Calculated properties

elementary step MoCl5* → MoCl4* + Cl* on NH-covered Mo(110) with 10.7 preadsorbed NH per nm², supercell area of 1.12 nm² | optB88-vdW//rev-vdW-DF2 (remark: the same calculation in rev-vdW-DF2 missed its lab check on clean surfaces' barriers; the barrier may be too high, as the path starts above the reactants' lowest state; the layer rearranges into a higher form than its reference, and a lower one may exist; the clean surface's value is doubtful) | transition-state energy relative to that on the clean surface, both referenced to the gas phase: 4.55 eV